Calculated properties

| formula | case | method | remark | result |
|---|---|---|---|---|
| interstitial H near the interface of amorphous SiO2 on amorphous InGaZnO4 | 1.9 Å into the amorphous InGaZnO4 from interface 2, bonded to 1 O at charge +1, bonded to 1 Zn at charge -1 | r2SCAN meta-GGA | one site in one model; one charge is only metastable; the H stays a proton, with its electrons on the stack's own atoms; the same calculation in HSE06 missed its lab check | +1/0 CTL referenced to the VBM of amorphous InGaZnO₄ 3.03 eV |
| near-interfacial V_O defect with one S atom added, a-Al₂O₃ on a-InGaZnO₄ | d_int = 1.2 Å (in a-Al₂O₃, from interface #1) | HISS | one site in one model; a metastable level in HSE06; the same calculation in HSE06 missed its lab check | +2/+1 CTL referenced to the VBM of amorphous InGaZnO₄ 2.08 eV; +1/0 CTL referenced to the VBM of amorphous InGaZnO₄ 1.18 eV |